{"formula": "ZrS2/WTeS vdW heterojunction", "xc": "r²SCAN+rVV10 with HSE06 band edges", "conduction band offset of ZrS2 with respect to WTeS [eV]": -0.604}